DFT results

## interstitial Cl near the interface of amorphous HfO2 on amorphous In3GaZn2O8, 0.3 Å into the amorphous In3GaZn2O8 from interface 2, bonded to 1 O + 1 Zn at charge +1, bonded to 2 Hf + 1 Zn at charge -1, Fermi level at the VBM of amorphous In3GaZn2O8, against Cl2 molecules
r²SCAN results
remark: one site in one model; includes a wider rearrangement of the stack; not converged with the cell's size; not checked against measurements
formation energy (charge +1): 1.48 eV
formation energy (charge 0): 2.46 eV

## cyclo[C(CHC)CH(O)CHCHCH]* on Rh(100)
optB88-vdW//rev-vdW-DF2 results
remark: the same calculation in rev-vdW-DF2 missed its lab check
formation energy (against CH4(g), H2O(g) and H2(g)): 6.88 eV

## CH3C(CH3)NC(CH3)NCH(CH2)CH2 adsorbed on Al-terminated NiAl(100)
RPBE//rev-vdW-DF2 results
remark: the same calculation in rev-vdW-DF2 missed its lab check
formation energy (against CH4(g), NH3(g) and H2(g)): 7.66 eV

## interstitial O near the SiO2/Si0.75Ge0.25(110) interface, with the Si0.75Ge0.25 strained to Si, 8.7 Å into the Si0.75Ge0.25 from interface 1, bonded to 2 Si at charge 0, Fermi level at the VBM of Si0.75Ge0.25, against O2 molecules
HSE06 results
remark: one site in one model; not checked against measurements
formation energy (charge 0): -2.36 eV

## CH2OH adsorbate on the Ru(10-15) slab with a pre-existing adlayer of 1.8 Cp rings/nm², slab cell with a surface area of 1.69 nm²
r²SCAN+rVV10//rev-vdW-DF2 results
remark: the same calculation in rev-vdW-DF2 missed its lab check on clean surfaces
formation energy (against CH4(g), H2O(g) and H2(g)): 0.71 eV